According to r²SCAN, La3N2Cl (P63/mmc, no. 194) has a quadrupole coupling size (Cl) of 5.19 MHz and a highest NQR line (Cl) of 2.59 MHz. At the r²SCAN+rVV10 level, BaCaPBr (R3m) shows a quadrupole coupling size (Br) of 15.4 MHz and a highest NQR line (Br) of 7.69 MHz. According to r²SCAN+rVV10, BaCaSnSb2 (Cmc21, no. 36) has a quadrupole coupling size (Ca) of 1.45 MHz, a highest NQR line (Ca) of 0.297 MHz, a field gradient Vzz (Sn) of -7.40 ×10²¹ V/m² and a field gradient's asymmetry (Sn) of 0.20. According to r²SCAN+rVV10, C8HN4O2Rb (P21/c, no. 14) has a quadrupole coupling size (H) of 0.232 MHz and a highest NQR line (H) of 0.181 MHz. At the r²SCAN+rVV10 level, Cs2TiBr4Cl2 (C2/m, no. 12) shows a quadrupole coupling size (Ti) of 13.7 MHz, a highest NQR line (Ti) of 2.94 MHz, a field gradient Vzz (Br) of 20.2 ×10²¹ V/m², a field gradient's asymmetry (Br) of 0.15, a quadrupole coupling size (Br) of 151 MHz and a highest NQR line (Br) of 75.7 MHz. According to r²SCAN, K3Sc3ZrS8 (R-3m, no. 166) has a quadrupole coupling size (Sc) of 2.12 MHz, a highest NQR line (Sc) of 0.438 MHz, a field gradient Vzz (Zr) of 1.22 ×10²¹ V/m², a field gradient's asymmetry (Zr) of 0.00, a quadrupole coupling size (Zr) of 5.18 MHz and a highest NQR line (Zr) of 1.55 MHz. At the r²SCAN level, melilite-type Ba2MgGe2O7 shows a quadrupole coupling size (Mg) of 7.65 MHz, a highest NQR line (Mg) of 2.30 MHz, a field gradient Vzz (Ge) of 9.04 ×10²¹ V/m², a field gradient's asymmetry (Ge) of 0.61, a quadrupole coupling size (Ge) of 42.8 MHz and a highest NQR line (Ge) of 6.92 MHz. At the r²SCAN level, Mg2Pd6Cu (P42/mnm, no. 136) shows a quadrupole coupling size (Cu) of 7.95 MHz and a highest NQR line (Cu) of 4.35 MHz. According to r²SCAN+rVV10, BeRe2O8 (P-3m1, no. 164) has a quadrupole coupling size (Re) of 50.0 MHz and a highest NQR line (Re) of 15.0 MHz. At the r²SCAN level, BaHfCuAs3 (Cmcm, no. 63) shows a quadrupole coupling size (Hf) of 1122 MHz, a highest NQR line (Hf) of 232 MHz, a field gradient Vzz (Cu) of 3.95 ×10²¹ V/m², a field gradient's asymmetry (Cu) of 0.37, a quadrupole coupling size (Cu) of 21.0 MHz and a highest NQR line (Cu) of 10.8 MHz. At the r²SCAN+U level, NaCaPuCl6 (P-31c, no. 163) shows a quadrupole coupling size (Ca) of 0.717 MHz, a highest NQR line (Ca) of 0.154 MHz, a field gradient Vzz (Cl) of -4.56 ×10²¹ V/m², a field gradient's asymmetry (Cl) of 0.45, a quadrupole coupling size (Cl) of 9.02 MHz and a highest NQR line (Cl) of 4.66 MHz. According to r²SCAN+rVV10, CsCaBr3 (I4/mcm, no. 140) has a quadrupole coupling size (Ca) of 0.301 MHz and a highest NQR line (Ca) of 0.064 MHz. According to r²SCAN, ScZrNi (Pnma, no. 62) has a quadrupole coupling size (Zr) of 20.8 MHz, a highest NQR line (Zr) of 6.08 MHz, a field gradient Vzz (Ni) of 4.48 ×10²¹ V/m², a field gradient's asymmetry (Ni) of 0.21, a quadrupole coupling size (Ni) of 17.5 MHz and a highest NQR line (Ni) of 8.84 MHz. According to r²SCAN, Ba2PtAu6Bi (C2/m, no. 12) has a quadrupole coupling size (Bi) of 593 MHz and a highest NQR line (Bi) of 93.6 MHz. According to r²SCAN+rVV10, RbLiHgBr4 (P21/m, no. 11) has a quadrupole coupling size (Li) of 0.021 MHz and a highest NQR line (Li) of 0.010 MHz. According to r²SCAN, PbHgTeO6 (P-31c, no. 163) has a quadrupole coupling size (O) of 7.48 MHz and a highest NQR line (O) of 2.10 MHz.